First-principles data

| crystal | symmetry | case | functional | calculated band gap Eg [eV] |
|---|---|---|---|---|
| (110)-oriented Ca8Sr4Ba surface | C2/m | t_film = 5.2 Å | HSE06 | 0.00 |
| Ni4Pt4Fe | I4/mmm | - | PBEsol+DMFT | 0.00 |